First-principles data

Compound & Symmetry & System & Theory & Remark & Result & experiment \\
\hline
mercury(II) tellurite & #2 & - & SOGGA & - & computed largest E$_{g}$ near the Fermi energy 2.338 eV; computed highest occupied to lowest unoccupied eigenvalue gap 2.338 eV & - \\
cinnabar-type cadmium telluride & - & mercury substitutional on cadmium, 1 in every 12 substituted & r²SCAN0 & - & computed largest E$_{g}$ near the Fermi energy 1.554 eV; computed highest occupied to lowest unoccupied eigenvalue gap 1.554 eV & undoped CdTe (F-43m): band gap = 1.56 eV (bulk) \\
MgCd$_{5}$STe$_{5}$ & #156 & selenium substitutional on sulfur, 1 in every 4 substituted & hybrid DFT (HSE06) & - & computed largest E$_{g}$ near the Fermi energy 1.587 eV; computed highest occupied to lowest unoccupied eigenvalue gap 1.587 eV & - \\
AgTeO$_{3}$ & #11 & zinc substitutional on silver (3-fold site), 12.5% Zn doping & DFT-PBEsol & - & computed largest E$_{g}$ near the Fermi energy 1.104 eV; computed highest occupied to lowest unoccupied eigenvalue gap 0.000 eV & - \\
SrLa$_{2}$O$_{4}$ & #227 & - & optB88-vdW & - & computed largest E$_{g}$ near the Fermi energy 3.788 eV; computed highest occupied to lowest unoccupied eigenvalue gap 3.788 eV & - \\
MgRhF$_{6}$ & #148 & bismuth substitutional on rhodium, 1 in every 4 substituted & hybrid DFT (HSE06) & - & computed largest E$_{g}$ near the Fermi energy 1.851 eV; maximum site-projected spin moment 0.788 μ_B & - \\
BeSb2 & C2/c & Pb substituting for Sb (site 4 of 5), 2.08% Pb & DFT (r2SCAN) & - & computed largest E$_{g}$ near the Fermi energy 0.213 eV; computed highest occupied to lowest unoccupied eigenvalue gap 0.000 eV & - \\
barium gallate & #40 & neutral gallium vacancy, 42-site supercell & DFT-PBEsol & - & computed largest E$_{g}$ near the Fermi energy 2.203 eV; computed highest occupied to lowest unoccupied eigenvalue gap 0.054 eV & - \\
Cd$_{7}$ZnS$_{2}$Se$_{6}$ & #6 & silver substitutional on cadmium (site 4 of 7), 1 in every 14 substituted & hybrid DFT (HSE06) & - & computed largest E$_{g}$ near the Fermi energy 1.373 eV; computed highest occupied to lowest unoccupied eigenvalue gap 0.000 eV & - \\
GaAl$_{4}$Sb$_{5}$ & #82 & neutral copper interstitial, 30-site supercell & B3LYP & - & computed largest E$_{g}$ near the Fermi energy 0.953 eV; computed highest occupied to lowest unoccupied eigenvalue gap 0.000 eV & Al0.8Ga0.2Sb (alloy, F-43m): band gap = 1.49 eV (300 K, cast ingot, p-type 8.6e17 to 2.8e18 cm-3, optical) \\
CaHCl$_{2}$ & #2 & tellurium substitutional on chlorine (site 1 of 2), 1 in every 20 substituted & ωB97X & doubtful & computed largest E$_{g}$ near the Fermi energy 6.114 eV & - \\
chalcopyrite cadmium silicon arsenide & - & - & DSH & - & computed largest E$_{g}$ near the Fermi energy 1.487 eV; computed highest occupied to lowest unoccupied eigenvalue gap 1.487 eV & band gap = 1.55 eV (chalcopyrite, 298 K, direct) \\